Computed values

Ti10GaSb6 (P-31m), (0001) surface by r2SCAN meta-GGA → work function φ 3.49 eV
Ti$_{4}$RaO$_{3}$N$_{3}$ (#139) by r2SCAN meta-GGA → net spin moment 0.02 Bohr magnetons per atom
Ga$_{4}$Te$_{3}$Se (#194) by r2SCAN+rVV10 → D$_{calc}$ 5.32 g/cm³, formation energy ΔE$_{cp}$ relative to the most competing phases 15 meV atom⁻¹, cohesive energy E$_{c}$ 3.26 eV per atom
Cu$_{3}$RhH (#160) by r2SCAN meta-GGA → enthalpy of formation 0.00 eV per atom
Ga$_{3}$PtNi$_{2}$(10-10) slab (#191), non-spin-polarized by r2SCAN meta-GGA → E$_{surf}$ 1.73 J/m^2
Bi$_{4}$AgS$_{7}$ (#164) by r2SCAN+rVV10 → net spin moment 0.00 Bohr magnetons per atom
Tl$_{2}$Hf$_{2}$C (#194) by r2SCAN meta-GGA → enthalpy of formation -0.49 eV per atom
trigonal BaNiO2 (P3121, no. 152), ion: O, by: vacancy, directions: 3 by a learned potential (on structures that it relaxed and DFT didn't) → E$_{m}$(V_O) for 3D percolation (MLIP) 0.71 eV
OsRe$_{3}$Ta$_{3}$Lu(10-10) slab (#166) by r2SCAN meta-GGA → work function φ 4.15 eV
ZnCu$_{2}$SiTe$_{4}$ (#7) by r2SCAN meta-GGA → calculated VBM–CBM gap 0.84 eV [observed: ZnCu2SiTe4 (stannite, I-42m): band gap = 1.47 eV (300 K, direct)]
Zn$_{2}$CdMgSe$_{4}$ (#160) by r2SCAN+rVV10 → volume per atom 24.8 Å³ per atom
SnGe$_{2}$O$_{6}$ (#15) by r2SCANh → enthalpy of formation -1.77 eV per atom
CoTe (#194) by r2SCAN meta-GGA → volume per atom 18.7 Å³ per atom
Zn$_{4}$VZr (#216) by r2SCAN meta-GGA → net spin moment 0.47 Bohr magnetons per atom
Rh$_{3}$Ni$_{2}$Ca (#191) by r2SCAN meta-GGA → G-modulus 77 GPa, Young's modulus E 199 GPa
NbAs$_{2}$(40-1) slab (#12) by r2SCAN meta-GGA → work function φ 4.99 eV